Computed values

When LiTi2Fe2Rh4Ge3 in P-3m1, no. 164 is calculated with GGA-PBEsol, the bulk elastic modulus is 211 GPa. When Mg10MnBi6Te2 in P3m1 is calculated with r2SCAN+rVV10, the density is 5.33 g/cc, the formation energy with respect to competing phases is 50 meV atom⁻¹, the energy of cohesion is 2.59 eV atom⁻¹ and the N(EF) is 0.11 per eV per atom. We ran r²SCAN on Y2NbO5 in P-1, no. 2 and found that its E_f is -3.52 eV atom⁻¹. When AgNbO4 in P-1 is calculated with r²SCAN, the density is 4.99 g/cc, the formation energy with respect to competing phases is 84 meV atom⁻¹ and the energy of cohesion is 5.11 eV atom⁻¹.